First-principles data

- a-InGaZnO₄ (cooling rate 3 K/ps), Zn atom (bonded to 4 O at 1.94 to 2.09 Å), non-defective cell, melt-quench realization 7: DFT (r2SCAN) (remark: such values missed their lab check; a learned potential made the glass; the sign means little, as η is near 1) quadrupole coupling C_Q of ⁶⁷Zn 17.8 MHz, field-gradient asymmetry η 0.98